Simulation summary

cobalt monogermanide (CoGe) [Pm-3m, No. 221], (110) slab, 6.1 Å film
functional: PBEsol
mean distance to the nearest neighbour: 2.429 Å
distance between the film's outermost nuclei: 4.355 Å
shortest distance between two atoms: 2.347 Å

MgCdSSe [R3m, No. 160], (11-20) slab, 6.3 Å film
functional: PBE
mean distance to the nearest neighbour: 2.468 Å
distance between the film's outermost nuclei: 4.529 Å
shortest distance between two atoms: 2.386 Å

MnFeGaBi [Pmn21], (100) surface, 6.2 Å film
functional: PBEsol
mean distance to the nearest neighbour: 2.532 Å
distance between the film's outermost nuclei: 4.752 Å
shortest distance between two atoms: 2.440 Å

scandium monosulphide (ScS), (001)-oriented slab, about 8 Å thick, with In for the outermost Sc
functional: PBEsol
mean distance to the nearest neighbour: 2.613 Å
height between the outermost atoms: 6.970 Å
distance from a replaced site to the nearest atom of the rest of the film: 2.739 Å

Zr4CN3 [C2/m, No. 12], (010) slab, 8.1 Å film
functional: PBEsol
mean distance to the nearest neighbour: 2.183 Å
distance between the film's outermost nuclei: 6.499 Å
shortest distance between two atoms: 2.137 Å

La2SO6 [C2/c, No. 15], (001) slab, 12.1 Å film
functional: PBE
mean distance to the nearest neighbour: 1.860 Å
distance between the film's outermost nuclei: 10.60 Å
shortest distance between two atoms: 1.479 Å

ZnCoRuGe [F-43m, No. 216], (110) slab, 6.2 Å film
functional: PBEsol
mean distance to the nearest neighbour: 2.466 Å
distance between the film's outermost nuclei: 4.621 Å
shortest distance between two atoms: 2.398 Å

ZnMgSSe [R3m, No. 160], (11-20) slab, 8.0 Å film
functional: PBEsol
mean distance to the nearest neighbour: 2.358 Å
distance between the film's outermost nuclei: 6.771 Å
shortest distance between two atoms: 2.242 Å